Computed values

[r2SCAN meta-GGA] orthorhombic AlZn3Ca2 [No. 69]: unscreened plasma frequency = 4.94 eV, r.m.s. Fermi speed = 6.22 ×10⁵ m/s, product of resistivity and mean free path = 13.8 ×10⁻¹⁶ Ω m², ωp,min = 4.53 eV, maximum Drude plasma frequency = 5.49 eV, resistivity–mean free path product along the best axis = 12.2 ×10⁻¹⁶ Ω m²
[r2SCAN meta-GGA] tetragonal Ni4SrB4 [No. 86]: unscreened plasma frequency = 3.60 eV, r.m.s. Fermi speed = 3.72 ×10⁵ m/s, product of resistivity and mean free path = 14.8 ×10⁻¹⁶ Ω m², ωp,min = 3.23 eV, maximum Drude plasma frequency = 4.24 eV, resistivity–mean free path product along the best axis = 11.8 ×10⁻¹⁶ Ω m²